formula; space group; case; functional; remark; result
YAu2Ga2 (100) surface; P4/nmm, #129; t_film = 6.4 Å; HSE06; -; work function φ 4.3 eV
ScCu4Al; F-43m, #216; Zn_{Al}, sublattice concentration 1/4; r²SCAN; -; substitutional energy 0.5 eV
H2MnAsO5; C2/c, #15; As_{Mn}[0], 36 atoms per supercell, pure elements as reference; LDA; "not the ground state; doubtful: it includes the strain energy of another functional's geometry"; defect formation energy 1.7 eV
RbSn2Cl5; Fmmm, #69; Sb_{Sn}, sublattice concentration 1/8; PET-OMat-S+D3(BJ) (machine-learned potential); -; substitutional energy 1.9 eV
Sc7Si2Te2; Imm2, #44; Ga_{Si}, sublattice concentration 1/6; PBEsol; -; substitutional energy 0.5 eV
ordered Cd0.5Hg0.5S0.5Se0.5 (11-20) surface; P3m1, #156; t_film = 8.5 Å; r²SCAN; -; electron affinity 4.4 eV
ZrVS4; Pc; Bi substituting for S (site 3 of 4), 1 in 16; MGGAC; -; "D(E) averaged from about 0.4 eV below to about 0.4 eV above E_F 0.228 states/eV per atom; spin polarization near the Fermi level 67.42 %; net magnetic moment of the simulation cell (spin only) 7.013 Bohr magnetons; maximum spin magnetic moment on a single atom 1.879 Bohr magnetons"
KP; P2_12_12_1, #19; -; PBEsol; -; formation enthalpy -0.4 eV/atom
BaCuCoF6; C2, #5; -; r²SCAN; -; "unit cell dimension a 5.583 angstrom; b-axis length 8.973 angstrom; unit-cell parameter c 5.585 angstrom"
TaRhCu4; F-43m, #216; Ir_{Rh}, sublattice concentration 1/4; r²SCAN; -; "unit cell dimension a 6.706 angstrom; ⟨d⟩ from the doped site to its 16 NNs 2.811 angstrom; volume change per atom -0.022 %"
Sr3WO6; P21/c; Mg substituting for Sr (8-fold site), 16.7% Mg; GW (G0W0@r²SCAN); -; "computed widest DOS gap near the Fermi level E_F 5.016 eV; computed gap between the highest occupied and lowest unoccupied levels 5.016 eV"
TaWMoSi6; I4mm; (110) surface, 4.5 Å film; r²SCAN; -; work function φ 4.4 eV
GeBi2Te4; R-3m, #166; Nb_{Bi}, sublattice concentration 1/8; rev-vdW-DF2; -; substitutional energy 0.8 eV
MnFe3Co2 (010) surface; Cmmm, #65; t_film = 17.9 Å; PBEsol; -; work function φ 5.0 eV
YZrBi (100) surface; P4/nmm, #129; t_film = 4.3 Å; PBEsol; -; work function φ 3.4 eV
CaZn2; P6_3/mmc, #194; Ga_{Zn} (6-fold site), sublattice concentration 1/24; r²SCAN; -; "unit cell dimension a 5.550 angstrom; unit-cell parameter c 8.764 angstrom; ⟨d⟩ from the doped site to its 6 NNs 2.734 angstrom; volume change per atom 0.010 %"
Ba2Pd3Ga4Sn; C222, #21; Sr_{Ba}, sublattice concentration 1/6; AM05; doubtful: it includes the strain energy of another functional's geometry; substitutional energy -0.1 eV
SnZn2Sb2; I4cm; -; PBEsol; -; cell volume per atom 25 Å³/atom
In3GaSe3S; -; neutral Se-on-S antisite in a sheet, 32-atom cell; HSE06; doubtful; ionization potential 6.5 eV
Mg4Rh2Ag3 (10-10) surface; P-3m1, #164; t_film = 7.7 Å; r²SCAN; -; surface energy γ 1.5 J m-2
FePt3Ni4 (010) surface; Immm, #71; t_film = 5.6 Å; PBEsol; -; surface energy γ 2.5 J m-2
As2S2Se; P2_1/c, #14; 2D slab, 2 ML; LDA; -; electron affinity 4.2 eV
SrMgGaGe2; I-4m2; (100) surface, 4.3 Å film; HSE06; -; computed energy gap 0.0 eV
Ti3Ni (001) surface; Cmcm, #63; t_film = 8.2 Å; HSE12s; doubtful: it includes the strain energy of another functional's geometry; surface energy γ 2.2 J m-2